| crystal | space group | system | experimental value | method | remark | surface formation energy [J/m2] |
|---|---|---|---|---|---|---|
| NaZnAs | P4/nmm, No. 129 | (100) facet, slab thickness = 8.2 Å | - | PBEsol | - | 0.53 |
| PtNiSi2 | Pmn2_1, No. 31 | (100) facet, slab thickness = 5.3 Å | - | PBEsol | doubtful: it includes the strain energy of another functional's geometry | 1.94 |
| gallium phosphide (GaP) | - | (110) facet, slab thickness = 11.7 Å | surface energy = 0.94 J/m² ((110) face, fracture energy, fracture experiments) | PBE | - | 0.75 |
| beta-iron monoboride | - | (001) facet, slab thickness = 4.0 Å | - | PET-OMat-S (machine-learned potential) | - | 2.80 |